First-principles data

## (101)-oriented Mn<sub>2</sub>FeAl<sub>3</sub> surface [P4/mmm, #123], slab thickness = 10.8 Å
r2SCAN results
remark: doubtful
E<sub>vac</sub> − E<sub>F</sub>: 4.15 eV